First-principles data

r²SCAN-D4//ωB97X-D3(BJ) predicts that the gas-phase reaction HfCpCl3 + Si(OCH3)(OSiH3)3 → Hf(CH3O)Cl3 + Si(OSiH3)3(cyclo[CHCHCHCHCH]) (second reactant: a molecular model of a methoxy group; surface modeled: silica) (remark: not checked against measurements) has a 298 K reaction enthalpy of 92.2 kJ/mol. ωB97M(2)//PBE0-D3(BJ) gives the gas-phase reaction Ti(NEtMe)4 + HF → TiF(NEtMe)3 + HNEtMe (remark: not checked against measurements) a ΔH_298K for the reaction of -114.0 kJ/mol. PW6B95-D3(BJ)//ωB97X-D3(BJ) gives the gas-phase reaction SiCl(CH3)3 + HOSiH2OSiH2OH → Si(CH3)3(OSiH2OSiH2OH) + HCl (second reactant: a molecular model of a pair of neighbouring silanols; surface modeled: silica) (remark: not checked against measurements) a 298 K reaction enthalpy of -18.0 kJ/mol. ωB97M(2)//PBE0-D3(BJ) gives the gas-phase reaction cyclo[C(CH2CH3)CH2CH2CH2CH2CH] → cyclo[C(CH2CH3)CH2CH2CH2CHCH] + H (remark: not checked against measurements) a ΔH_298K of reaction of 351.5 kJ/mol. PBE0-D3(BJ)//ωB97X-D3(BJ) gives the insertion reaction AlH(CH₃)₂ + SiF₂ → AlH(SiF₂CH₃)(CH₃) in the gas phase a 298 K reaction enthalpy of -146.9 kJ/mol. CCSD(T)//ωB97X-D3(BJ) predicts that the vapor-phase conversion of SiCl₄ and BH₃ into SiHCl₃ and BH₂Cl by exchange of ligands (remark: not checked against measurements) has a 298 K reaction enthalpy of -12.8 kJ/mol. CCSD(T)//PBE0-D3(BJ) predicts that the gas-phase reaction MoI3 + SiH4 → MoHI2 + SiH3I (remark: not checked against measurements) has a ΔH_298K for the reaction of 96.5 kJ/mol. CCSD(T)//PBE0-D3(BJ) predicts that the gas-phase reaction GeEt2 → GeHEt + C2H4 (remark: not checked against measurements) has a ΔH_298K for the reaction of 114.9 kJ/mol. PW6B95-D3(BJ)//ωB97X-D3(BJ) predicts that gas-phase abstraction from TaI₅ by SiH₃ to form TaI₄ and SiH₃I (remark: the same calculation in ωB97M-V missed its lab check on transition metals' reaction enthalpies; strong spin-orbit coupling is left out) has a 298 K reaction enthalpy of -122.6 kJ/mol. ωB97M-V//PBE0-D3(BJ) gives the gas-phase reaction B(NEt2)3 → BH(NEt2)2 + EtN=CHMe (remark: not checked against measurements) a ΔH_298K for the reaction of 136.0 kJ/mol, a ΔrG (298 K, 1 bar) of 72 kJ/mol, a ΔrG (500 K, 1 bar) of 25 kJ/mol and a ΔrG (700 K, 1 bar) of -21 kJ/mol. optB88-vdW//PBE0-D3(BJ) predicts that the gas-phase reaction Hacac → CH3C(OH)CHCO + CH3 (Hacac: acetylacetone (enol)) has a ΔH_298K of reaction of 359.6 kJ/mol. ωB97M-V//PBE0-D3(BJ) gives the gas-phase reaction Zr(NMe2)3(OEt) → ZrH(NMe2)3 + MeCHO (remark: not checked against measurements) a ΔH_298K for the reaction of 227.0 kJ/mol, a ΔrG (298 K, 1 bar) of 182 kJ/mol, a ΔrG (500 K, 1 bar) of 148 kJ/mol and a ΔrG (700 K, 1 bar) of 113 kJ/mol. PW6B95-D3(BJ)//ωB97X-D3(BJ) predicts that gas-phase abstraction from NbCl₅ by SiH₃ to form NbCl₄ and SiH₃Cl (remark: the same calculation in ωB97M-V missed its lab check on transition metals' reaction enthalpies) has a 298 K reaction enthalpy of -172.7 kJ/mol. PW6B95-D3(BJ)//ωB97X-D3(BJ) gives the gas-phase ligand exchange ScCl3 + Si2H6 → ScHCl2 + SiH3SiH2Cl (remark: not checked against measurements) a 298 K reaction enthalpy of 136.7 kJ/mol. r²SCAN-D4//PBE0-D3(BJ) predicts that the gas-phase reaction PH2(tBu) → P(tBu) + H2 (remark: not checked against measurements) has a ΔH_298K for the reaction of 215.1 kJ/mol. optB88-vdW//PBE0-D3(BJ) predicts that the gas-phase reaction SiH3OC(CF3)(CHC(CF3)(O)) → Hhfac + SiH2 (Hhfac: hexafluoroacetylacetone (enol)) (remark: not checked against measurements) has a ΔH_298K of reaction of 270.2 kJ/mol. CCSD(T)//ωB97X-D3(BJ) gives Al(CH₃)₂Cl + SiH₂Cl₂ → Al(SiHCl₂)(CH₃)₂ + HCl (silylation, gas phase) (remark: not checked against measurements) a 298 K reaction enthalpy of 168.2 kJ/mol. r²SCAN+rVV10//PBE0-D3(BJ) predicts that the gas-phase reaction Cu(dmap)2 → Cu(dmap) + dmap (dmap: 1-dimethylamino-2-propoxide) (remark: not checked against measurements) has a ΔH_298K of reaction of 367.2 kJ/mol. r²SCAN-D4//PBE0-D3(BJ) predicts that the gas-phase reaction Ir(EtCp)(cod) + HF → IrF(cod) + EtCpH (cod: 1,5-cyclooctadiene) (remark: not checked against measurements) has a ΔH_298K for the reaction of 161.8 kJ/mol. ωB97M-V//ωB97X-D3(BJ) gives the gas-phase ligand exchange Co(acac)2 + BH3 → CoH(acac) + BH2OC(CH3)(CHC(CH3)(O)) (acac: acetylacetonate) (remark: not checked against measurements) a 298 K reaction enthalpy of 12.5 kJ/mol, a ΔG of reaction at 100 °C and 1 bar of -1.5 kJ/mol, a ΔG of reaction at 200 °C and 1 bar of -6.1 kJ/mol, a ΔG of reaction at 300 °C and 1 bar of -10.8 kJ/mol and a ΔG of reaction at 400 °C and 1 bar of -15.5 kJ/mol. ωB97M-V//ωB97X-D3(BJ) predicts that the gas-phase F/N(CH₃)₂ exchange between WF₆ and Al(N(CH₃)₂)3 yielding W(N(CH₃)₂)F₅ and Al(N(CH₃)₂)2F (remark: not checked against measurements) has a 298 K reaction enthalpy of -83.1 kJ/mol, a ΔG of reaction at 100 °C and 1 bar of -98.5 kJ/mol, a ΔG of reaction at 200 °C and 1 bar of -102.1 kJ/mol, a ΔG of reaction at 300 °C and 1 bar of -105.7 kJ/mol and a ΔG of reaction at 400 °C and 1 bar of -109.1 kJ/mol. r²SCAN+rVV10//PBE0-D3(BJ) gives the gas-phase reaction Al(CH3CH(CH3)O)(C2H5)2 → Al(CH3CH(CH3)O)(C2H5) + C2H5 (remark: not checked against measurements) a ΔH_298K of reaction of 288.5 kJ/mol. ωB97M-V//PBE0-D3(BJ) gives the gas-phase reaction Mo(acac)3 → Mo(acac)2 + acac (acac: acetylacetonate) (remark: not checked against measurements) a ΔH_298K of reaction of 398.4 kJ/mol. r²SCAN-D4//PBE0-D3(BJ) gives the gas-phase reaction RhCp(cod) + NH3 → Rh(NH2)(cod) + CpH (cod: 1,5-cyclooctadiene) (remark: not checked against measurements) a ΔH_298K for the reaction of 199.4 kJ/mol. rev-vdW-DF2//PBE0-D3(BJ) gives the gas-phase reaction SiCl3N(C(CH3)(NCH3))(CH3) → CH3NC(CH3)NCH2 + SiHCl3 (remark: not checked against measurements) a ΔH_298K of reaction of 200.4 kJ/mol. ωB97M-V//PBE0-D3(BJ) gives the gas-phase reaction Ti(iPr)(NMe2)3 → TiH(NMe2)3 + propene (remark: not checked against measurements) a ΔH_298K for the reaction of 99.6 kJ/mol, a ΔrG (298 K, 1 bar) of 49 kJ/mol, a ΔrG (500 K, 1 bar) of 14 kJ/mol and a ΔrG (700 K, 1 bar) of -21 kJ/mol. PBE0-D3(BJ) gives the gas-phase reaction Ni(PF3)4 → Ni(PF3)3 + PF3 (remark: the same calculation in ωB97M-V missed its lab check) a ΔH_298K of reaction of 149.8 kJ/mol and an entropy change of the reaction at 298 K and 1 bar of 208 J/(mol K). PBE0-D3(BJ) predicts that the gas-phase reaction PH2(OMe) → PH + MeOH (remark: not checked against measurements) has a ΔH_298K for the reaction of 213.8 kJ/mol and a ΔrS(298 K, 1 bar) of 152 J/(mol K). RPBE//PBE0-D3(BJ) gives the gas-phase reaction Rh(CH2CHCH2)3 → Rh(CH2CHCH2)2 + CH2CHCH2 (remark: not checked against measurements) a ΔH_298K of reaction of 158.2 kJ/mol. ωB97M(2)//PBE0-D3(BJ) gives the gas-phase reaction W(OMe)6 + H2O → W(OH)(OMe)5 + MeOH (remark: not checked against measurements) a ΔH_298K for the reaction of 18.5 kJ/mol. r²SCAN+rVV10//PBE0-D3(BJ) predicts that the gas-phase reaction WOCl4 → WOCl3 + Cl has a ΔH_298K of reaction of 307.3 kJ/mol. PBE0-D3(BJ) gives the gas-phase reaction cyclo[C(CH(CH3)2)CH2CH2CH(CH3)CH2CH] → cyclo[C(CH(CH3)2)CHCH2CH(CH3)CHCH] + H2 (remark: not checked against measurements) a ΔH_298K of reaction of 127.6 kJ/mol and an entropy change of the reaction at 298 K and 1 bar of 125 J/(mol K).